Simulation summary

Calculations on an ordered monolayer of the amine C10H6F17N (R-NH2 → RNH2*, R = 1H,1H,2H,2H-perfluorodecyl) on bare Ti(0001) (3.37 molecules per nm², 1 per cell) with r2SCAN+rVV10 on rev-vdW-DF2 geometries (remark: not checked against measurements; r2SCAN+rVV10's magnetism here may be an artefact) yield a work function of the surface without the monolayer of 4.62 eV.
Calculations on an ordered monolayer of the phosphonic acid C8H19O3P (R-PO(OH)2 → RPO3H* + ½ H2, R = octyl) on clean Ta-terminated θ-TaN(0001) (areal density 3.36 nm⁻², 1-molecule supercell) with BEEF-vdW on rev-vdW-DF2 geometries (remark: not checked against measurements) yield a work function of the surface without the monolayer of 5.25 eV.